Calculated properties

Compound	Case	Method	Remark	Initial-state O 1s core-level binding energy shift relative to the O average in the defect-free film [eV]
amorphous In-Ga mixed oxide with a molar In-to-Ga ratio of 3:1	O atom (neighbours In at 2.09 Å (which has 5 O), In at 2.14 Å (6 O), In at 2.20 Å (6 O), In at 2.31 Å (6 O)), non-defective cell, melt-quench realization 8	r²SCAN	not checked against measurements; a learned potential made the glass	0.16